Calculated properties

Q: What does detailed balance with unit sticking on rev-vdW-DF2 give for SiBr4 on Si-terminated tetragonal MoSi2(112) (remark: this method missed its lab check on binding energies)?
A: The log10 of the desorption rate constant in s⁻¹ (200 °C) is 11.5, the log10 of the desorption rate constant in s⁻¹ (300 °C) is 12.3 and the log10 of the desorption rate constant in s⁻¹ (400 °C) is 12.8.

Q: What does detailed balance with unit sticking on optB88-vdW//rev-vdW-DF2 give for NH3 adsorbed on Ru(10-11) (remark: the same calculation in rev-vdW-DF2 missed its lab check on binding energies)?
A: The log10 of the desorption rate constant in s⁻¹ (200 °C) is 3.1, the log10 of the desorption rate constant in s⁻¹ (300 °C) is 5.1 and the log10 of the desorption rate constant in s⁻¹ (400 °C) is 6.5.

Q: What does detailed balance with unit sticking on RPBE//rev-vdW-DF2 give for N2* on Rh(211) (remark: the same calculation in rev-vdW-DF2 missed its lab check on binding energies)?
A: The log10 of the desorption rate constant in s⁻¹ (200 °C) is 10.6, the log10 of the desorption rate constant in s⁻¹ (300 °C) is 11.3 and the log10 of the desorption rate constant in s⁻¹ (400 °C) is 11.8.

Task: estimate the detailed balance with unit sticking on r2SCAN+rVV10//rev-vdW-DF2 result for Si2H6* on Mo(321) (remark: the same calculation in rev-vdW-DF2 missed its lab check on binding energies; some starts fell apart, so it may be short-lived).
Answer: log10 of the desorption rate constant in s⁻¹ (200 °C) -17.3, log10 of the desorption rate constant in s⁻¹ (300 °C) -11.4 and log10 of the desorption rate constant in s⁻¹ (400 °C) -7.3